1. the second transition state in the aqueous oxidation of the Ge-Ge bond of Ge(GeH3)F2-GeH3 (a cluster model of germanium) by HO2⁻, 3 further explicit waters, etchant at 1 mol/L, multistep oxidation; at this point: Ge-O forms, Ge-Ge breaks, O-O breaks and H transfer: B3LYP-D4/C-PCM interatomic distance r(Ge-Ge) for the bond to the departing group 2.605 angstrom, magnitude of the imaginary wavenumber 503 cm^-1
2. amorphous indium gallium zinc oxide with an atomic ratio of In:Ga:Zn = 5:1:3, H atom (neighbours In at 1.81 Å (which has 5 O), In at 2.29 Å (5 O), In at 2.42 Å (5 O); nearest O at 2.44 and 2.63 Å) at interstitial H (charge -1; as H on metal; nearest metals In at 1.8 Å, In at 2.3 Å, In at 2.4 Å, Zn at 2.7 Å and In at 3.4 Å): HSE06 on r2SCAN geometries (remark: such values missed their lab check, which had only other elements; a learned potential made the glass; usually not the lowest form at this charge; includes a lasting rearrangement of the glass) C_Q (e²qQ/h) of ²H 0.049 MHz, electric-field-gradient (EFG) asymmetry η 0.36